When the (001) face of orthorhombic barium fluoride (Pnma, orthorhombic) (outermost layer F, subsurface Ba, from the bulk band edges) is calculated with HSE06 hybrid DFT, the conduction band minimum below the vacuum level is -1.14 eV.
We ran HSE06 hybrid DFT on the (110) surface of Mg2InPN4 (Pmn21) (ending in In over N, from the bulk band edges) and found that its conduction band minimum below the vacuum level is 1.69 eV.
When the (110) face of InCd2AgSe4 (I-42m, tetragonal) (outermost layer AgInSe2, subsurface Cd2Se2, from the bulk band edges) is calculated with HSE06 hybrid DFT, the conduction band minimum below the vacuum level is 4.84 eV.
When the (110) face of ZrAlSbO6 (P42nm, tetragonal) (outermost layer 2 O, subsurface O, from the bulk band edges) is calculated with HSE06 hybrid DFT, the conduction band minimum below the vacuum level is 4.37 eV.
We ran HSE06 hybrid DFT on the (01-12) face of Hf7Ca2O16 (R-3, rhombohedral) (outermost layer O, subsurface O, O, Hf and Ca, from the bulk band edges) and found that its conduction band minimum below the vacuum level is 1.94 eV.
When the (110) face of orthorhombic perovskite GaYO3 (outermost layer O, subsurface half a plane of O and Y, from the bulk band edges) is calculated with HSE06 hybrid DFT, the conduction band minimum below the vacuum level is 2.24 eV.
Measurements on HfO2 (phase not stated) find an electron affinity of 2.5 eV. We ran r2SCAN meta-GGA on the (11-1) face of monoclinic hafnium dioxide (outermost layer O, subsurface O and O, from the bulk band edges) and found that its conduction band minimum below the vacuum level is 2.62 eV.
When the (110) face of cubic strontium zirconium oxide (Pm-3m, cubic) (outermost layer half a plane of O, subsurface SrZrO, from the bulk band edges) is calculated with r2SCAN meta-GGA, the conduction band minimum below the vacuum level is 2.27 eV.